Calculated properties

- monoclinic AsP$_{5}$ (Cm): rev-vdW-DF2 calculated energy gap 0.26 eV
- rhombohedral Ga$_{4}$InPSb$_{4}$ (11$\bar{2}$0) (R3m), d$_{slab}$ = 4.3 Å: r2SCAN+SOC calculated energy gap 1.38 eV
- tetragonal F$_{5}$Rb$_{4}$Tl (I4), neutral vacancy on the F sublattice (VF) (6-fold site), 40-atom supercell: hybrid DFT (HSE06) average nearest-neighbor outward relaxation at the defect site 0.069 Å, maximum host-atom displacement 0.358 Å
- triclinic As$_{2}$Cd$_{2}$CoO$_{8}$ (P$\bar{1}$): DFT (PBEsol) mass density 5.502 g/cm3, mean nearest-neighbour (NN) spacing 1.820 Å, a 4.913 Å, unit-cell parameter b 5.798 Å, c 6.824 Å, mean interatomic distance between cadmium and its 5 nearest neighbouring atoms 2.277 Å
- trigonal Rh$_{2}$RuZr$_{3}$ (P$\bar{3}$m1), Ti at the Zr position (TiZr) (next to 5 Rh and 3 Ru), 1 of 18 replaced: r2SCAN+D3(BJ)+SOC (remark: doubtful: it includes the strain energy of another functional's geometry) energy of substitution 0.19 eV
- rhombohedral Al$_{4}$AsPSb$_{2}$ (R3m), Ge at the Al position (GeAl) (next to 1 As and 3 P), 1 of 16 replaced: DFT (r2SCAN) a 4.177 Å, c 40.65 Å, mean distance between the dopant and its 4 nearest neighbours 2.558 Å, ΔV$_{atom}$/V$_{atom}$ 0.555 %
- tetragonal Hf$_{3}$Rh$_{2}$Ta (110) (P4/mmm), d$_{slab}$ = 6.9 Å: DFT (r2SCAN) surface energy σ 2.03 J/m²
- rhombohedral Ba$_{3}$O$_{9}$Ti$_{4}$ (R$\bar{3}$m), neutral vacancy on the Ti sublattice (VTi) (site 1 of 2), 32-atom supercell: DFT (r2SCAN) density of states N(E) averaged over approximately E$_{F}$ ± 0.4 eV 0.267 states/eV per atom, spin polarization ratio near the Fermi energy 67.62 %, total spin magnetic moment of the cell 4 μ_B, maximum site-projected spin moment 0.625 μ_B
- monoclinic CFLaN$_{2}$ (P2$_{1}$/m): hybrid DFT (HSE06) calculated energy gap 4.19 eV
- Cs2SeF4Cl2 (I4/m), (101) surface, 5.8 Å film: HISS+SOC calculated E$_{g}$ (direct) 4.466 eV
- tetragonal IrPdSnZn (I$\bar{4}$m2), neutral vacancy on the Ir sublattice (VIr), 32-atom supercell: SOGGA11 density of states N(E) averaged over approximately E$_{F}$ ± 0.4 eV 0.395 states/eV per atom
- rhombohedral BiGaO$_{3}$ (11$\bar{2}$0) (R$\bar{3}$), d$_{slab}$ = 5.2 Å: hybrid DFT (HSE06) ionization energy 7.27 eV